Computed values

Compound & System & Functional & Remark & Result \\
\hline
reaction Si3H8* → SiH3SiH2* + SiH3* on Mo/Si-terminated tetragonal MoSi2(110) & - & harmonic transition-state theory on RPBE//rev-vdW-DF2 & it probably has a faster way to split & log10 of the reactive sticking coefficient at 300 °C 0.0 \\
MoF6* → MoF5* + F* on Mo(321) already carrying 10.8 × 10¹⁴ H adatoms/cm² & 1.11 nm² cell & harmonic transition-state theory on optB88-vdW//rev-vdW-DF2 & the same calculation in rev-vdW-DF2 missed its lab check on clean surfaces' barriers; may be too fast, as any rise to the separated fragments isn't counted; further bonds break past the saddle & log₁₀ of the reaction probability per gas-surface collision at 300 °C, without blocking by the layer 0.0 \\
the reaction CH3CH(CH3)OH* → CH3C(CH3)OH* + H* on Ru(0001) precovered with 1.9 (EtCp) per nm² & 1.59 nm² cell & harmonic transition-state theory on RPBE//rev-vdW-DF2 & any barrier to entering the layer is left out; may be too fast, as any rise to the separated fragments isn't counted & log₁₀ of the reaction probability per gas-surface collision at 300 °C, without blocking by the layer -19.2 \\
reaction NbH3Cp2* → NbH2Cp2* + H* on Si-terminated NbSi2(10-12) precovered with 4.9 I per nm² & 2.05 nm² cell & harmonic transition-state theory on r2SCAN+rVV10//rev-vdW-DF2 & the same calculation in rev-vdW-DF2 missed its lab check on clean surfaces' barriers; the barrier may be far too high, as the path may not begin at the reactant's lowest pose; the layer rearranges into a higher form than its reference, and a lower one may exist; may be too fast, as any rise to the separated fragments isn't counted & log₁₀ of the reaction probability per gas-surface collision at 300 °C, without blocking by the layer -14.4 \\